{"formula": "initially clean m-WO3(001) after O → 2 Cl exchange at 2.8 O sites per nm²", "case": "periodic surface cell, 1.08 nm² in area", "xc": "r²SCAN+rVV10", "number of broken back bonds in the cell": 0}
{"formula": "reconstructed hydroxylated tetragonal SrTiO3(001), SrO-terminated, with OH bridging two Sr and lattice OH, after replacing 1.7 OH per nm² by F", "case": "periodic surface cell, 1.21 nm² in area", "xc": "r²SCAN+rVV10", "number of broken back bonds in the cell": 0}
{"formula": "initially bare α-quartz SiO2(0001), closed by siloxane bridges, after replacing 3.5 O per nm² by S", "case": "periodic surface cell, 1.44 nm² in area", "xc": "r²SCAN+rVV10", "number of broken back bonds in the cell": 0}
{"formula": "initially bare GaAs(110), after adsorbing 22.2 F per nm²", "case": "1.35 nm² cell", "xc": "r²SCAN+rVV10", "remark": "a rebuilt layer, which a real surface needn't reach", "number of broken back bonds in the cell": 36}
{"formula": "fluorinated rutile GeO2(110), with 5.6 terminal F and 5.6 bridging F per nm², after adsorbing 3.7 HF per nm²", "case": "1.07 nm² cell", "xc": "r²SCAN+rVV10", "remark": "a rebuilt layer, which a real surface needn't reach; sensitive to the slab's thickness", "number of broken back bonds in the cell": 10}
{"formula": "clean Mo(211) surface after uptake of 2.1 Br atoms/nm²", "case": "periodic surface cell, 0.97 nm² in area", "xc": "r²SCAN+rVV10", "remark": "its electronic state is in doubt; r2SCAN+rVV10's magnetism here may be an artefact", "number of broken back bonds in the cell": 0}
{"formula": "clean Ru(10-10) surface after uptake of 1.1 Br atoms/nm²", "case": "periodic surface cell, 0.92 nm² in area", "xc": "r²SCAN+rVV10", "remark": "r2SCAN+rVV10's magnetism here may be an artefact", "number of broken back bonds in the cell": 0}
{"formula": "rearranged, otherwise bare β-Si3N4(0001) slab with H adatoms at an areal density of 5.3 nm⁻²", "case": "periodic surface cell, 1.50 nm² in area", "xc": "r²SCAN+rVV10", "remark": "a rebuilt layer, which a real surface needn't reach", "number of broken back bonds in the cell": 2}